Simulation summary

La2NiZnSi2 (No. 25), lattice fixed to that of Y2NiZnSi2 by HSE06 hybrid DFT => mean density of states in a window of roughly ±0.2 eV centred on EF 0.447 states/eV per atom
Fr2Au6Se3S (No. 8) by r2SCAN meta-GGA => polycrystalline longitudinal elastic wave velocity vl 1.507 km/s, shear sound speed (polycrystalline) 0.777 km/s, elastic Debye temperature θD 81.62 K
Co2RhNi3Mg6 (Immm) by LDA (VWN) => mean density of states in a window of roughly ±0.4 eV centred on EF 0.935 states/eV per atom
TiTaZn4 (No. 123) by OFR2 => mean density of states in a window of roughly ±0.2 eV centred on EF 0.456 states/eV per atom